Computed values

formula  case  method  remark  solute segregation energy to the free Ir fracture surface relative to a substitutional site in bulk Ir (negative if bound) [eV]
magnesium at the coincidence-lattice interface of iridium (111) with the (0001) face of β-phase Si3N4  one impurity atom per 1.60 nm², near-coincidence match of 25:3 surface cells, in-plane rotation 30°, misfit accommodated by straining Si3N4 3.2% and 3.2%  r2SCAN  not checked against measurements; an idealized interface, with no sites tried inside the Si3N4; the fracture surfaces are metastable  -0.81